Calculated properties

- a-InGaZnO (In:Ga:Zn = 5:1:3), Zn atom (bonded to 4 O and 1 H; to 4 O without the defect; 1.77 Å from the defect) at an O vacancy holding one H (charge -1; as H on metal; the missing O was bonded to 2 In and 2 Zn; nearest metals Zn at 1.7 Å, Zn at 2.0 Å, In at 2.3 Å, In at 2.4 Å and Ga at 3.5 Å): r2SCAN (remark: such values missed their lab check; a learned potential made the glass; it may ionize in a larger cell; metals trap two of the electrons, and in HSE06 such forms are almost never as stable as charge +1) quadrupole coupling C_Q of ⁶⁷Zn 21.6 MHz, field-gradient asymmetry η 0.15
- cobalt occupying nickel sites at a Σ7 (321)/[-111] symmetrical tilt boundary in NiAl with the CsCl structure, solute coverage 1.09 atoms/nm²: LDA (remark: the functionals differ on the solute's moment) magnetic moment of the Co solute 0.00 μB
- amorphous In-Ga-Zn oxide (In:Ga:Zn = 1:2:1), Ga atom (with a share of the trapped electrons; neighbours O at 1.89, 1.95 and 1.96 Å; nearest metal Ga at 2.49 Å; 2.61 Å from the defect) at interstitial H (charge -1; as a hydroxyl; nearest metals Zn at 2.3 Å, Ga at 2.6 Å, In at 2.7 Å, In at 2.7 Å and In at 2.8 Å): HSE06 on r2SCAN geometries (remark: such values missed their lab check; a learned potential made the glass; metals trap two of the electrons, and in HSE06 such forms are almost never as stable as charge +1; includes a lasting rearrangement of the glass) quadrupole coupling C_Q of ⁷¹Ga -27.3 MHz, field-gradient asymmetry η 0.68
- alpha-quartz SiO2 in P3221, Hf on Si's site next to interstitial O, charge +2, spin 1, about C1 symmetry: r2SCAN on HSE06 geometries net spin on all the Hf atoms 0.00 electrons, net spin on all the O atoms 1.98 electrons, net spin on all the Si atoms 0.02 electrons
- Mo in Im-3m, Cl_i at the ⟨100⟩ edge dislocation, b = ⟨100⟩, line direction ⟨011⟩, slip plane (011), defect spacing of 8.9 Å along the line: PBEsol (remark: the same calculation in r2SCAN missed its lab check in other metals) binding energy to the dislocation (positive if they attract) 6.43 eV
- TS of the addition reaction WO₂Cl₂(g) + GeH₄(g) → W(GeH₃O)(OH)Cl₂(g), along the singlet reaction coordinate: ωB97X-D3(BJ) H-Ge distance (breaking bond) 1.99 Å, H-Ge Mayer bond order (breaking bond) 0.31, H-O distance (forming bond) 1.09 Å, H-O Mayer bond order (forming bond) 0.67, Ge-O distance (forming bond) 2.11 Å, Ge-O Mayer bond order (forming bond) 0.52
- amorphous Co₃₅Mo₆₅ (a-Co₃₅Mo₆₅), melt-quenched, parallel starting moments, frozen lattice: r2SCAN + Kubo-Greenwood on PBEsol geometries (remark: the same calculation in PBEsol missed its lab check on glasses; this functional tends to overestimate metals' moments; a learned potential made the glass) residual resistivity of one spin channel alone (spin parallel to the starting moments) 210 μΩ cm, residual resistivity of one spin channel alone (spin antiparallel to the starting moments) 230 μΩ cm
- gas-phase formation of W(CH₃)₄F₂ and Al(CH₃)₂F from W(CH₃)₃F₃ and Al(CH₃)₃ via ligand exchange: PW6B95-D3(BJ)//ωB97X-D3(BJ) (remark: not checked against measurements) transition-state enthalpy at 298 K (relative to the separated reactants, singlet path, step 2 of 2) -75.8 kJ/mol
- c-BN, substitutional Mn impurity at the B site, total magnetic moment 3 μB for q = +1 and 4 μB for q = 0, metastable configuration at q = +1: HISS (remark: from an extrapolated curve; such barriers missed their lab check, and real ones can be far lower) classical capture barrier from the configuration-coordinate curves (hole capture at charge 0) 0.58 eV
- the intermediate in the aqueous cleavage of the Si-O bond of Si(OH)3-OAs(OH)2 (a cluster model of arsenic-doped oxide) by OH⁻ with N(CH3)4⁺, 3 further explicit waters, etchant at 1 mol/L, its parts already together, associative path; at this point: adduct: B3LYP-D4/C-PCM Si-O distance (bond to the leaving group) 1.837 Å
- tetragonal (P42/nmc) HfO2 with Ba on 6.25% of the cation sites and Nb on 12.5% of the cation sites, stress-free, one quasi-random Hf26Nb4Ba2O64 cell: r2SCAN+rVV10 (remark: not checked against measurements; the tetragonal cell is distorted, and is tetragonal only on average) shortest edge of the pseudocubic cell 5.094 Å, middle edge of the pseudocubic cell 5.122 Å, longest edge of the pseudocubic cell 5.323 Å
- Si dangling bond (backed by two C and one N) with added SH near the interface of nitrided SiO2 on 4H-SiC(11-20), interface 1, 0.7 Å inside the 4H-SiC: HSE06 (remark: one site in one model; its depth differs with its charge) net spin moment (charge state 0) 0.00 μB
- GaN, substitutional Co impurity at the Ga site, q = +2: r2SCAN distance from Co to N (the 4 nearest N) 1.82 Å, stretching force constant between Co and N (the 4 nearest N) 10.3 eV/Å²
- gas-phase formation of Hf(CH₃)₂F₂ and Al(CH₃)₂F from Hf(CH₃)F₃ and Al(CH₃)₃ via ligand exchange: collision-limit rate theory on ωB97M-V//ωB97X-D3(BJ) (remark: not checked against measurements; no saddle was found, and the real rate may be far lower; the pair may be trapped as a complex) log10 of an upper bound on the rate constant in cm³ molecule⁻¹ s⁻¹ (100 °C, high-pressure limit) -11.9, log10 of an upper bound on the rate constant in cm³ molecule⁻¹ s⁻¹ (200 °C, high-pressure limit) -11.2, log10 of an upper bound on the rate constant in cm³ molecule⁻¹ s⁻¹ (300 °C, high-pressure limit) -10.7, log10 of an upper bound on the rate constant in cm³ molecule⁻¹ s⁻¹ (400 °C, high-pressure limit) -10.4
- monoclinic ZrO₂, substitutional Ni impurity at the Zr site, charge +1, spin 1/2, about C1 symmetry, nucleus: Zr with 7 O at 2.04 to 2.42 Å, 2.42 Å from the atom with the most spin: PBEsol on HSE06 geometries (remark: hardly checked against measurements for such a metal; a lower, rearranged state exists; the isotropic part is numerically unsure by about 3 MHz; the isotropic part lacks core polarization) isotropic ⁹¹Zr hyperfine coupling a 5.84 MHz
- reaction (EtCp)* → cyclo[C(CHCH3)CHCHCHCH]* + H* on Ni/Si-terminated NiSi(010) (axes b < a < c): r2SCAN+rVV10//rev-vdW-DF2 (remark: not checked against measurements) reaction energy (each species adsorbed separately) -0.67 eV